DFT results

Formula	Case	Method	Remark	Result
gas-phase reaction ZnCl(Me-amd) → Zn(Me-amd) + Cl	Me-amd: N,N'-dimethylacetamidinato	ωB97M-V//PBE0-D3(BJ)	-	bond dissociation energy at 298 K (as an enthalpy) 457.5 kJ mol⁻¹; free energy change ΔG for the reaction at 298 K, 1 bar 417 kJ mol⁻¹; free energy change ΔG for the reaction at 500 K, 1 bar 389 kJ mol⁻¹; free energy change ΔG for the reaction at 700 K, 1 bar 360 kJ mol⁻¹
amorphous-phase InGaZnO4	O atom (bonded to 3 In and 1 Zn; 2.39 Å from the defect) at interstitial H (charge -1; as H on metal; nearest metals Ga at 1.6 Å, In at 2.5 Å, In at 2.8 Å, In at 3.1 Å and Ga at 3.2 Å)	LAK on r2SCAN geometries	such values missed their lab check; a learned potential made the glass; usually not the lowest form at this charge	¹⁷O quadrupole coupling constant (C_Q) -2.48 MHz
AlH(CH3)2* dissociation to AlH(CH3)* + CH3* on RuAl(100)-Al	-	harmonic transition-state theory on RPBE//rev-vdW-DF2	the saddle has no imaginary mode on a rigid slab	log10(k1/s⁻¹), forward step, T = 200 °C 5.3; log10(k1/s⁻¹), forward step, T = 300 °C 6.5; log10(k1/s⁻¹), forward step, T = 400 °C 7.4; log10 of the site-normalized backward rate constant in s⁻¹ at unit coverages, 300 °C 8.2; log₁₀ of the surface reaction probability per collision from the gas phase at 300 °C -1.5
Si-O scission by HOAc (aqueous, SiO2 modeled as the cluster Si(OH)2F-OSi(OH)3)	3 extra explicit H2O, [etchant] = 1 M, associative pathway	ωB97M-V/C-PCM//B3LYP-D4	this method missed its lab check	Gibbs free energy barrier at 25 °C (largest rise from the reactants or any preceding minimum) 78.0 kJ mol⁻¹; log10 k (Eyring, per bond, k in s⁻¹, 25 °C, 1 M etchant) -0.9